Calculated properties

Compound & Space group & System & Theory & Ionization energy [eV] \\
\hline
Sr2CrMoO6 & C2/m & (20-1) surface, ending in half a plane of Cr over 2 O, from the bulk band edges & hybrid DFT (HSE06) & 3.15 \\
Ba$_2$TaO$_5$ (101) surface & Pnma & outermost layer 2 O, subsurface Ba, from the bulk band edges & DFT (r2SCAN) & 5.46 \\
VCoSi (101) surface & Pnma & outermost layer VSi, subsurface V, from the bulk band edges & DFT (r2SCAN) & 4.30 \\
Li$_2$TaNbO$_6$ (10$\bar{1}$0) surface & R3 & outermost layer 2 O, subsurface Li$_2$TaNbO$_2$, from the bulk band edges & hybrid DFT (HSE06) & 8.24 \\
TiS$_3$ (100) surface & P2$_1$/m & outermost layer S, subsurface S and Ti, from the bulk band edges & r2SCAN+rVV10 & 5.38 \\
Hf3ZrO8 & P-1 & (11-2) surface, ending in 2 O over 2 O and 2 O, from the bulk band edges & hybrid DFT (HSE06) & 7.89 \\
NiNb$_2$O$_6$ (100) surface & P4$_2$/mnm & outermost layer 3 O, subsurface NiNb$_2$, from the bulk band edges & hybrid DFT (HSE06) & 8.88 \\
Ba2H3Br & P-3m1 & (10-10) surface, ending in half a plane of HBr over BaH, from the bulk band edges & hybrid DFT (HSE06) & 4.74 \\
Bi$_6$MgNb$_3$O$_{18}$ (100) surface & P1 & outermost layer O, subsurface Bi, O and NbO$_2$, from the bulk band edges & hybrid DFT (HSE06) & 7.10 \\
KVP$_2$S$_7$ (021) surface & C2 & outermost layer S, subsurface S and V, from the bulk band edges & hybrid DFT (HSE06) & 6.75 \\
C$_2$H$_7$GdO$_8$S (001) surface & P$\bar{1}$ & outermost layer H, subsurface H, from the bulk band edges & hybrid DFT (HSE06) & 7.88 \\
In3AlSb4 & I-42m & (101) surface, ending in half a plane of Sb over In, from the bulk band edges & hybrid DFT (HSE06) & 4.55 \\
Ba2BiO4 & P1 & (001) surface, ending in O over O, 2 Ba and 2 O, from the bulk band edges & DFT (r2SCAN) & 2.41 \\
Cu$_2$InAlSeS$_3$ (100) surface & P1 & outermost layer S, subsurface Al, from the bulk band edges & hybrid DFT (HSE06) & 6.10 \\
Cd4Te3Se & P-43m & (100) surface, ending in half a plane of Cd over TeSe, from the bulk band edges & hybrid DFT (HSE06) & 5.61 \\
stillwellite-type SrBPO$_5$ (21$\bar{3}$0) surface & - & outermost layer O (out of SrPO), subsurface O, SrP (out of Sr$_2$BP$_2$O$_2$), O (out of 3 O), O (out of BO$_2$), O (out of SrPO), O, SrBP (out of Sr$_2$BP$_2$O$_2$), BO$_2$ (out of BO$_3$), O, 3 O, O, BO (out of BO$_2$) and SrPO, from the bulk band edges & hybrid DFT (HSE06) & 8.14 \\
CrSnGeO6 & P42nm & (100) surface, ending in 2 O over O, from the bulk band edges & hybrid DFT (HSE06) & 8.73 \\
corundum-type Mg$_4$Ta$_2$O$_9$ (0001) surface & P$\bar{3}$c1 & outermost layer Mg, subsurface 3 O, from the bulk band edges & DFT (r2SCAN) & 5.71 \\
SrBr2·H2O & Pnma & (100) surface, ending in Br over BrH, from the bulk band edges & hybrid DFT (HSE06) & 7.59 \\
Rb2CoCl4 & Pnma & (001) surface, ending in Rb over 2 Cl, pattern: 2 of 2 that end so, from the bulk band edges & r2SCAN+U+rVV10 & 6.15 \\
K$_2$NaInSb$_2$ (130) surface & Cmce & outermost layer K, subsurface Sb, K, NaIn, Sb, K and Sb, from the bulk band edges & r2SCAN+rVV10 & 2.89 \\
BaCuO$_2$(O$_2$) & P$\bar{1}$ & (011) surface plane, outermost layer BaO, subsurface O, from the bulk band edges & DFT (r2SCAN) & 4.52 \\
WO(SO$_4$)$_2$ (100) surface & P2$_1$/c & outermost layer O, subsurface O, from the bulk band edges & hybrid DFT (HSE06) & 10.34 \\
CdCN2 & R-3m & (01-12) surface, ending in N over CdC, from the bulk band edges & hybrid DFT (HSE06) & 5.73 \\